First-principles data

a free-standing (-111) film of 6 cation layers cut from monoclinic (P21/c) Hf0.5Zr0.5O2, Hf and Zr in alternate planes, 2×1 cell, bare, doped with 2 La for Hf and 1 O vacancy per 88 Å² cell, dopants in the second cation layer; r2SCAN on r2SCAN+rVV10 geometries (remark: the same calculation in r2SCAN+rVV10 missed its lab check); segregation energy from the film's middle (negative if favorable): -0.111 eV per La